Calculated properties

We ran r²SCAN on an In atom (with a share of the trapped electrons; neighbours O at 2.21, 2.24, 2.27, 2.37, 2.39 and 2.41 Å; nearest metal In at 2.86 Å; 3.55 Å from the defect) at an O vacancy holding one H (charge -1; as H on metal; the missing O was bonded to 2 In and 1 Zn; nearest metals In at 2.0 Å, Zn at 2.3 Å, In at 2.5 Å, Ga at 2.8 Å and Ga at 3.4 Å) in In-Ga-Zn oxide (amorphous, 3:2:1 metal atomic ratio) (remark: not checked against measurements; a learned potential made the glass; it may ionize in a larger cell; metals trap two of the electrons, and in HSE06 such forms are almost never as stable as charge +1; without the cell's charged background, about 0.2 eV higher per unit of positive charge; with the core hole its sign may differ) and found that its initial-state In 1s binding-energy shift (relative to its element's mean in the defect-free film) is 0.43 eV and its initial-state In 1s binding-energy shift (relative to the same atom without the defect) is 0.18 eV.